Simulation summary

When Mo2MgSrN4 (P-3m1) is calculated with DFT-r2SCAN, the ΔEf is -0.89 eV atom⁻¹. We ran r2SCAN+rVV10 on CuSeS3 (P21) and found that its ΔEf is -0.10 eV atom⁻¹. We ran DFT-r2SCAN on CuPt4Fe3 (P4/mmm) and found that its ΔEf is -0.32 eV atom⁻¹. We ran r2SCAN+U on NiMgO2 (Fd-3m) and found that its ΔEf is -2.14 eV atom⁻¹. When ZnSr4O5 (Pca21) is calculated with DFT-r2SCAN, the ΔEf is -2.69 eV atom⁻¹. When Ru7C (P-3m1) is calculated with DFT-r2SCAN, the ΔEf is 0.07 eV atom⁻¹. We ran DFT-r2SCAN on SrCaSc2O5 (P21/m) (no spin) and found that its ΔEf is -3.51 eV atom⁻¹. When TeI2 (P42/mnm) is calculated with r2SCAN+rVV10, the ΔEf is 0.03 eV atom⁻¹. We ran DFT-r2SCAN on Rh2ZnO5 (Imm2) and found that its ΔEf is -1.01 eV atom⁻¹. We ran r2SCAN+U on CrTcOF5 (Pc) and found that its ΔEf is -2.61 eV atom⁻¹. When AlTi3P4 (P63/mmc) is calculated with r2SCAN+rVV10, the ΔEf is -1.02 eV atom⁻¹. When VRhGa2 (Imma) is calculated with DFT-r2SCAN, the ΔEf is -0.51 eV atom⁻¹. When BaZrWN4 (P21) is calculated with DFT-r2SCAN, the ΔEf is -1.16 eV atom⁻¹. When Co2Pt (P-3m1) is calculated with DFT-r2SCAN, the ΔEf is 0.01 eV atom⁻¹. When Bi2Ta2O (P-1) is calculated with r2SCAN+rVV10, the ΔEf is -0.82 eV atom⁻¹. When GdAsO3 (P63/mmc) is calculated with DFT-r2SCAN, the ΔEf is -2.21 eV atom⁻¹. We ran r2SCAN+U on Sr3CoTaO7 (I4mm) and found that its ΔEf is -2.88 eV atom⁻¹. We ran DFT-r2SCAN on ScYSr3As4 (Pnma) and found that its ΔEf is -1.45 eV atom⁻¹. We ran DFT-r2SCAN on Hf2TiO6 (C2/c) (no spin) and found that its ΔEf is -3.62 eV atom⁻¹. We ran DFT-r2SCAN on SnThBa2O6 (R-3) and found that its ΔEf is -3.06 eV atom⁻¹. When LaBaSbO5 (P-1) is calculated with DFT-r2SCAN, the ΔEf is -2.65 eV atom⁻¹. We ran r2SCAN+U on VRu2O4F2 (Pnnm) and found that its ΔEf is -1.86 eV atom⁻¹. We ran r2SCAN+rVV10 on Ga (R-3m) (NM calculation) and found that its ΔEf is 0.07 eV atom⁻¹. We ran DFT-r2SCAN on Cs4VS5 (C2/m) and found that its ΔEf is -1.35 eV atom⁻¹. When IrO(AsO4) (C2/c) is calculated with r2SCAN+rVV10, the ΔEf is -0.98 eV atom⁻¹. When Mg2ZrAu (P3) is calculated with DFT-r2SCAN, the ΔEf is -0.38 eV atom⁻¹. When GaV3Mo16S32 (P-43m) is calculated with DFT-r2SCAN, the ΔEf is -0.92 eV atom⁻¹. We ran DFT-r2SCAN on AuMgCuO2 (Amm2) and found that its ΔEf is -1.46 eV atom⁻¹. We ran DFT-r2SCAN on Y2Sr2O5 (Pbam) and found that its ΔEf is -3.43 eV atom⁻¹. We ran r2SCAN+rVV10 on LaAu3S3 (Fddd) and found that its ΔEf is -0.88 eV atom⁻¹. When Cd2AsSe4F (P21/m) is calculated with r2SCAN+rVV10, the ΔEf is -0.69 eV atom⁻¹. We ran r2SCAN+rVV10 on NbO(SeO3)F (P31) and found that its ΔEf is -2.07 eV atom⁻¹.